Computed values

According to rev-vdW-DF2, the band of the Hf-O stretch of O bonded to two Hf (mixed with the Hf-O stretch of OH bonded to two Hf; one mode per cell) at the reacting site before the step O-H* + O-HfCl3* → (O)2HfCl2* + HCl (earlier: HfCl4 binds at O-H and loses Cl as HCl) on amorphous HfO$_{2}$ with 6.7 OH/nm² (1.2 nm² cell) (remark: such values missed their lab check in r2SCAN+rVV10; one small patch, and a learned potential made the glass; less sure, as it couples to atoms that were held) has a ν̃_harm of 428 1/cm.
According to r2SCAN+rVV10, the band of the antisymmetric N-H stretch of weakly hydrogen-bonded NH2 bonded to Hf and Si (one mode per cell) at the reacting site after the step N-H* + HfBr4 → N-HfBr3* + HBr on β-Si$_{3}$N$_{4}$(0001) with NH$_{2}$ and NH coverages of 6.0 and 6.0 nm⁻² (1.5 nm² cell) (remark: such values missed their lab check in r2SCAN+rVV10; the product may have lower forms) has a ν̃_harm of 3528 1/cm and an ω$_{harm}$ (D in place of H) of 2601 1/cm.
According to PBEsol, the band of the symmetric Ru-N stretch of NH bonded to three Ru (one mode per cell) at the reacting site after the step NH2* → NH* + H* (earlier: NH2 is adsorbed alone) on Ru(0001) with no preadsorbed species (1.0 nm² cell) (remark: such values missed their lab check in r2SCAN+rVV10; the product may have lower forms) has a ν̃_harm of 574 1/cm.
At the rev-vdW-DF2 level, the band of the rock of CH3 bonded to N (mixed with the antisymmetric deformation of CH3 bonded to N; the highest in wavenumber of 3 such; 3 modes per cell) at the reacting site after the step Ge-H* + Hf(NMe2)4 → Ge-Hf(NMe2)3* + HNMe2 on Ge(111) slab with a single H atom adsorbed on every top-layer atom (1.2 nm² cell) (remark: the product may have lower forms) shows an intensity-weighted band centre (harmonic) of 1246 1/cm.